Calculated properties

Si₄GeCSn₂ (Pm) by r²SCAN → formation energy 0.36 eV per atom
Ag₅Te₂Se (C2/c) by r²SCAN+D3(BJ)-ATM → formation energy -0.01 eV per atom
Bi2OS2 (C2/m) by PBEsol → formation energy -0.66 eV per atom
Mg₂CdHgSe₄ (I4̄2m) by r²SCAN → formation energy -0.98 eV per atom
Ca2Au3InGa4 (P-4m2) by LDA (remark: doubtful: it includes the strain energy of another functional's geometry) → formation energy -0.55 eV per atom
KOsOCl₄ (C2/m) by r²SCAN+D3(BJ) → formation energy -1.26 eV per atom
Sr₃TaNbO₈ (R3m) by HSE06 → formation energy -3.05 eV per atom
CrMoRu₆ (P6̄m2) by HSE06 → formation energy 0.15 eV per atom
MnCo2NiPt4 (Fmm2) by MACE-MPA-0 (machine-learned potential) → formation energy -0.15 eV per atom
CaEuPBr (P2/m) by PBEsol → formation energy -1.65 eV per atom
MgLa₆Sn (P4/mmm) by PBEsol → formation energy -0.27 eV per atom
Zr₃RhPd₂Al₃ (P6̄2m) by r²SCAN+rVV10 (remark: doubtful: it includes the strain energy of another functional's geometry) → formation energy -0.83 eV per atom
HfZr₂N₃ (P2₁/m) by rMS-RPBEl → formation energy -1.64 eV per atom
BaSrCa2Au4In4 (C2/m) by r²SCAN → formation energy -0.73 eV per atom
Mg₂AgGaSe₂S₂ (Fmm2) by SevenNet-l3i5 (machine-learned potential) → formation energy -0.90 eV per atom
NbV2Ga2 (C2/m) by r²SCAN → formation energy -0.25 eV per atom